SnPt2Y (P63/mmc), geometry optimized at the r²SCAN level; r2SCAN + spin-orbit coupling + Boltzmann transport with a constant relaxation time (remark: the same calculation in r2SCAN missed its lab check on Hall coefficients for a constant mean free path; so anisotropic that a polycrystal's value can lie far from the mean); low-field Hall coefficient R0 for H ∥ a at T = 295 K: 1.01 ×10⁻¹⁰ m³/C; low-field ordinary RH (295 K, H ∥ c): 6.18 ×10⁻¹⁰ m³/C; ordinary RH at 295 K (low-field limit, directional average, negative if electron-like): 2.74 ×10⁻¹⁰ m³/C
gas-phase reaction Al(CH3CH(CH3)O)(C2H5)2 → Al(CH3CH(CH3)O)(C2H5)(CH2) + CH3; RPBE//PBE0-D3(BJ) (remark: not checked against measurements); molar enthalpy of reaction at 298 K: 309.4 kJ mol⁻¹
the gas-phase dissociative electron attachment e⁻ + ZrCl3(OtBu) → ZrCl2(OtBu) + Cl⁻; ωB97M-V//ωB97X-D3(BJ) (remark: not checked against measurements); thermodynamic energy threshold E_thr at 0 K: 1.42 eV
the gas-phase reaction TiCl4(SMe2) → TiCl4 + Me2S; a collision-limit estimate on ωB97M(2)//PBE0-D3(BJ) (remark: not checked against measurements); log10 of an upper bound on the high-pressure rate constant in s⁻¹ at 200 °C: 12.3
formation of CH3CH(CH3)CH3* and TiF3* from Ti(CH3CH(CH2)CH3)F3* and H* on the Al termination of Al3Ti(110); optB88-vdW//rev-vdW-DF2 (remark: this method puts whole depositions too far uphill); surface reaction energy ΔE, each adsorbate in its own cell: -0.01 eV
isolated AlN(0001) slab of 3 cation planes built from the P6_3mc wurtzite phase, bare, faces named by its polarization as cut; HSE06 on r2SCAN+rVV10 geometries (remark: not checked against measurements; the film left that phase as it relaxed, and what it became depends on the search); surface excess energy per unit area relative to the parent crystal, averaged over both sides: 1.774 J m-2; excess energy over wurtzite bulk (P63mc): 614.9 meV per cation; E_vac(P+ face) − E_vac(P− face): 0.00 eV
gaseous Sr(OH)2⁺, doublet, cation of: dihydroxostrontium; ωB97X-D3(BJ); center–ligand internuclear distance R(Sr–O): 2.198 Å; bond angle ∠(O–Sr–O): 61 deg
H/Si(110) surface, H-covered everywhere but the reaction site, reaction GeCl4(g) → GeCl3* + Cl* (dissociative adsorption) at two bonded surface atoms (bare Si and bare Si), 1.25 nm² simulation cell; transition-state theory on HSE06-D3(BJ)//r2SCAN+rVV10 with a CCSD(T) cluster correction (remark: r2SCAN+rVV10 missed its lab check on barriers); log10 of the rate constant in s⁻¹ from the adsorbed state at 800 °C: 11.2; log10 of the rate constant in s⁻¹ from the adsorbed state at 1000 °C: 11.3
Cl-for-Al substitution at the Σ7 (321)[-111] STGB of CsCl-type RuAl, substituting for Al 2.3 Å from the boundary plane, one solute atom per 1.00 nm²; r2SCAN (remark: not checked against measurements); bulk-to-segregation-site energy difference for the solute, substitutional in bulk RuAl as reference (negative = exothermic segregation): -0.75 eV
gas-phase reaction Ti(OiPr)4 → Ti(OiPr)3 + OiPr; a collision-limit estimate on r2SCAN-D4//PBE0-D3(BJ) (remark: not checked against measurements); log10 of an upper bound on the high-pressure rate constant in s⁻¹ at 200 °C: -23.0; log10 of an upper bound on the high-pressure rate constant in s⁻¹ at 300 °C: -15.0; log10 of an upper bound on the high-pressure rate constant in s⁻¹ at 400 °C: -9.5
adsorbate-free Si(001)-(2×1) surface whose three outermost layers are germanium, reaction SiHCl3(g) → SiHCl2* + Cl* (dissociative adsorption; the two halves go to the two atoms of one dimer) at whichever two nearby dimer atoms give the lowest path (bare Ge and bare Ge), 2.36 nm² simulation cell; transition-state theory on HSE06-D3(BJ)//r2SCAN+rVV10 (remark: r2SCAN+rVV10 missed its lab check on barriers); log10 r (r in s⁻¹ per free site), from the gas phase at 1 Torr and 400 °C: 1.4; log10 r (r in s⁻¹ per free site), from the gas phase at 1 Torr and 600 °C: 1.3; log10 r (r in s⁻¹ per free site), from the gas phase at 1 Torr and 800 °C: 1.3; log10 r (r in s⁻¹ per free site), from the gas phase at 1 Torr and 1000 °C: 1.3; log10 of the rate constant in s⁻¹ from the adsorbed state at 400 °C: 8.6; log10 of the rate constant in s⁻¹ from the adsorbed state at 600 °C: 9.3
clean GaN(0001) with N adatoms, strained by +1.5% in its plane, reaction 2 N (adatoms) → N2(g) (desorption of a group V dimer) at two adatoms in neighbouring hollows (bare N and bare N), not counting the cost of moving one adatom there from the 2×2 pattern, 1.08 nm² cell; transition-state theory on HSE06-D3(BJ)//r2SCAN+rVV10 (remark: not checked against measurements; a spin crossing wasn't calculated; its electronic state is in doubt); lg(k/s⁻¹) at 700 °C: -2.8; lg(k/s⁻¹) at 900 °C: 0.1; lg(k/s⁻¹) at 1100 °C: 2.1
gas-phase reaction WF5 → WF4 + F; r2SCAN+rVV10//PBE0-D3(BJ); molar enthalpy of reaction at 298 K: 472.5 kJ mol⁻¹
cubic strontium titanium oxide, Mg atom occupying a Ti lattice site, growth conditions chosen to minimise the dopant's formation energy, chemical potentials of -4.85 eV (Mg) and -8.87 eV (Ti) referenced to the elements; r2SCAN with HSE06 band edges (remark: not checked against measurements); formation energy (charge 0, Fermi level at VBM): 2.62 eV; formation energy (charge -2, Fermi level at VBM): 3.40 eV; midgap formation energy: 0.07 eV
decomposition of adsorbed cyclo[CH(SiI3)CHCHCHCH] to adsorbed cyclo[CH(SiI2)CHCHCHCH] and adsorbed I on Si-terminated IrSi(011) (cell axes b < a < c); RPBE//rev-vdW-DF2 (remark: not checked against measurements); surface reaction energy ΔE, each adsorbate in its own cell: -1.28 eV
amorphous indium gallium zinc oxide (In:Ga:Zn = 2:3:1 in atomic ratio) with interstitial oxygen, site whose q = 0 relaxed structure is a peroxide, Ga–O distances 1.93 and 1.96 Å to one O and 2.00 and 2.07 Å to its partner, n-type limit with EF at the CBM, ½O2 reservoir; r2SCAN (remark: a learned potential made the glass; not checked against measurements, and a related check on crystals missed; a single hole may be bound too weakly; one site in one model; includes a lasting rearrangement of the glass); formation energy in charge state -1: 0.47 eV